Calculated properties

At the HSE06 level, Ir substituting for Pt in PtTe (space group R-3m) (1 in 14) (remark: doubtful: it includes the strain energy of another functional's geometry) shows a substitution energy of 0.88 eV.

At the PBEsol level, the (100) surface plane of Al2BP3 (space group Imm2) (9.0 Å thin film) shows an ionization energy of 5.53 eV.

At the PBEsol+D3(BJ) level, the (100) surface plane of LaGa3 (space group C2/m) (10.9 Å thin film) (remark: doubtful: it includes the strain energy of another functional's geometry) shows a surface energy of 1.40 J/m².

At the mBEEF level, the (10-10) surface plane of Cs3Rb2CuSb2 (space group R-3m) (9.0 Å thin film) shows a calculated band gap of 0.00 eV.

According to HSE06, Rb2PdF3Br (space group Amm2) has a calculated smallest direct gap of 3.160 eV.

At the MACE-MPA-0 (machine-learned potential) level, the (110) surface plane of Ru2CoCuAl2 (space group P4/mmm) (6.1 Å thin film) shows a surface energy of 1.94 J/m².

At the r2SCAN+SOC level, Au on the Rh site (AuRh) (next to 2 Al and 10 Rh) in Rh7Al (space group Fm-3m) (1 of 28 replaced) shows a density of states within about 0.4 eV of the Fermi level of 0.950 states/eV per atom.

According to r2SCAN, neutral interstitial O (O_i) in V3Zn2N (space group P4132) (24-atom supercell, referenced to the pure elements) has a formation energy of -0.44 eV.

According to PBEsol, the (110) surface plane of RhGaSb (space group F-43m) (4.3 Å thin film) has a work function of 4.40 eV.

According to rev-vdW-DF2, a neutral Ga vacancy in Ir2Ga (space group P2/m) (24-atom cell) has a density of states within about 0.4 eV of the Fermi level of 0.738 states/eV per atom.

According to r2SCAN, N on the O site (NO) (site 1 of 6) in monoclinic BaIrO3 (space group C2/m) (1 of 18 replaced) has a density of states within about 0.4 eV of the Fermi level of 0.401 states/eV per atom, a spin polarisation near the Fermi level of -0.37 %, a net spin moment of the cell of 1.137 μB and a largest spin moment on one atom of 0.407 μB.

According to r2SCAN, Pt on the Pd site (PtPd) in Pd2Cu2Sn (space group C2/m) (1 of 12 replaced) has a density of states within about 0.4 eV of the Fermi level of 0.356 states/eV per atom.

According to rev-vdW-DF2, Bi3SbS2Se2Te2 (space group Pm) has a formation energy of -0.34 eV per atom.

According to r2SCAN, Ag2Au6Sn (space group Imm2) has a density of states within about 0.4 eV of the Fermi level of 0.286 states/eV per atom and an energy of mixing from Au8Sn and Ag8Sn in the I4/mmm structure of -39.41 meV/atom.

At the HSE06 level, Na3Mn2SbO6 (space group C2/m) shows a calculated widest gap near the Fermi level of 2.746 eV, a calculated gap between filled and empty levels of 2.746 eV and a largest spin moment on one atom of 4.439 μB.

At the r2SCAN level, Na2Li2ZrO4 (space group C2/m) shows a formation energy of -2.56 eV per atom.